RPBE//rev-vdW-DF2 predicts that the surface reaction Si(CH3)3(OC(CF3)(CHC(CF3)(O)))(ads) → Si(CH3)2(OC(CF3)(CHC(CF3)(O)))(ads) + CH3(ads) on Ru(0001) has an apparent activation energy relative to the gas-phase reactant of 1.27 eV.
r2SCAN+rVV10//rev-vdW-DF2 gives the reaction Mo(CH2CHCH2)Cp(CO)2* → Mo(CH2CHCH2)Cp(CO)* + CO* on Mo(110) precovered with 1.7 CH2CHCH2 per nm² (1.75 nm² cell) (remark: the same calculation in rev-vdW-DF2 missed its lab check on clean surfaces' barriers) an apparent activation energy relative to the gas-phase reactant of -5.24 eV and a ΔETS relative to the clean surface (gas-phase reference for both) of 0.09 eV.